Ba3Pt2Sn7 (Cmmm); DFT (r2SCAN); perceptual lightness L*: 78; CIELAB a*: 3; b* coordinate in CIELAB colour space: 7; C* (CIELAB color): 7
C13H8BrClFNO (P-1); r2SCAN+rVV10; bandgap pressure coefficient αP: -120 meV/GPa; theoretical volumetric deformation potential of the energy gap: 1.31 eV; theoretical slope of the minimum direct gap vs. ln(V/V0): 1.24 eV; bulk modulus (K): 11.0 GPa
Mg2Ru12P7 (P-6), 99Ru Mössbauer spectrum; DFT (r2SCAN); ⟨δ⟩ relative to Ru metal: -0.49 mm/s
Mg2Rh5ZnB2 (P4/mbm); DFT (r2SCAN); width of the photon-energy range with hyperbolic dispersion: 0.00 eV; average imaginary part of the interband relative permittivity (800–2500 nm): 28